DFT results

crystal  system  theory  remark  result
Sc at the Σ13 (510)[001] symmetric tilt grain boundary in bcc Mo  one solute atom per 0.76 nm²  RPBE  only its sign in r2SCAN was checked against measurements  Δ(2γ_int) per solute atom in the Rice-Wang model, solute at its most stable site on either fracture surface (negative = embrittling) -0.61 eV
P solute at the Mo(110)∥BLG coincidence-lattice interface  1 solute per 1.12 nm², 16:22 surface-cell coincidence, twist 6.2°, graphene strain -0.1% and -2.6%  r2SCAN+rVV10  the same calculation in r2SCAN missed its lab check; an idealized interface, with no sites tried inside the graphene  Rice-Wang strengthening energy per solute atom (negative if embrittling) with the solute on the graphene fracture surface 5.32 eV; ΔW_sep per area, solute on the graphene fracture surface 0.76 J/m^2
Ti at the Σ3 (112)[1-10] symmetric tilt grain boundary in fcc Ir  one solute atom per 0.72 nm²  DFT (PBEsol)  only its sign in r2SCAN was checked against measurements  Δ(2γ_int) per solute atom in the Rice-Wang model, solute at its most stable site on either fracture surface (negative = embrittling) -0.35 eV
Zr occupying Cu sites at the (211) twin boundary of θ-CuAl2  A = 0.74 nm² per solute  RPBE  not checked against measurements; a lower, rearranged form isn't counted; may depend strongly on the coverage  Δ(2γ_int) per solute atom in the Rice-Wang model, solute at its most stable site on either fracture surface (negative = embrittling) -0.39 eV
zirconium at the coincidence-lattice interface between Ru(0001) and the Ta-terminated (0001) face of WC-type TaN  area per solute 1.01 nm², supercell with 16:13 surface cells, rotation angle 13.9°, in-plane strains in TaN of 2.2% and 2.2%  DFT (PBEsol)  the same calculation in r2SCAN missed its lab check; an idealized interface, with no sites tried inside the TaN; the conductor would break within itself first  change in ideal work of separation per segregant atom, Rice-Wang thermodynamic model, segregant on the Ru fracture surface (negative if embrittling) -1.30 eV
S-doped Σ3 (111)[1-10] symmetric tilt grain boundary in bcc W  A = 0.70 nm² per solute  RPBE  only its sign in r2SCAN was checked against measurements  Δ(2γ_int) per solute atom in the Rice-Wang model, solute at its most stable site on either fracture surface (negative = embrittling) -2.17 eV
niobium at the Σ13 (31-40)[0001] symmetric tilt boundary of hexagonal close-packed Ru  A = 0.83 nm² per solute  DFT (r2SCAN)  only its sign was checked against measurements; the host has moments that may be an artifact  Δ(2γ_int) per solute atom in the Rice-Wang model, solute at its most stable site on either fracture surface (negative = embrittling) 0.26 eV; segregation-induced change in ideal work of fracture per unit area, solute at its most stable site on either fracture surface 0.05 J/m^2